First-principles data

* thulium cobalt hydride (TmCoH3) in Cmcm: Boltzmann equation in r2SCAN (remark: without scattering by spins) lowest directional κL at 300 K (r2SCAN) 15.22 W/mK, isotropic average of the lattice thermal conductivity tensor at 300 K (Boltzmann transport, r2SCAN meta-GGA) 20.56 W/mK